According to DFT-r2SCAN, cesium barium vanadium oxide (CsBaVO4) (space group Pnma) has a shear modulus G of 15 GPa and a modulus of elasticity in tension of 42 GPa.
At the r²SCAN+rVV10, against HSE06's band edges level, Be_Al in ordered Ga0.5Al1.5Te3 (space group P-1) shows a dopant acceptor level above the VBM of 0.52 eV and a depth of the defect's deepest level from the nearer band edge of 0.52 eV.
According to DFT-r2SCAN, Cu5Sm2Ba4SbO14 (space group P4/mbm) has a crystal density of 6.89 g cm⁻³, a formation energy with respect to competing phases of 15 meV atom⁻¹ and a density of states at the Fermi energy of 0.09 per eV per atom.
According to r²SCAN+rVV10, PbO2 (space group P63mc) has a shear modulus G of 32 GPa and a modulus of elasticity in tension of 84 GPa.
According to DFT-r2SCAN, zirconium carbide (Zr11C8) (space group P2/m) has a mean atomic volume of 16.4 A^3/atom.
At the r²SCAN+U+rVV10 level, NiSe2O7 (space group P21) shows a shear modulus G of 26 GPa and a modulus of elasticity in tension of 64 GPa.
According to DFT-r2SCAN, the (21-1) surface plane of thorium hafnium oxide (ThHf2O6) (space group P21/c) has a depth of the conduction band minimum below the vacuum level in semilocal DFT of 2.47 eV and a semilocal ionisation potential IP = E_vac − E_V of 7.14 eV.
At the DFT-r2SCAN level, La8Gd8Al16O47 (space group Pm) shows a formation enthalpy of -3.54 eV/atom.
At the DFT-r2SCAN level, gold tin oxide (AuSnO4) (space group Cmmm) shows a crystal density of 8.76 g cm⁻³, a formation energy with respect to competing phases of 198 meV atom⁻¹, a cohesive energy of 3.81 eV/atom and a density of states at the Fermi energy of 0.20 per eV per atom.
At the the study of doping limits (r²SCAN+rVV10, against HSE06's band edges) level, hexagonal perovskite NiBaO3 shows an n-type doping limit below the CBM of -0.12 eV.
According to DFT-r2SCAN, the Tm-Ni-Zn compound Tm6Ni13Zn3 (space group R-3m) has a formation enthalpy of -0.46 eV/atom.
At the DFT-r2SCAN level, Va_O^{×} in CdPbTeO6 (space group P312) (O-rich) shows an energy of formation of 2.30 eV.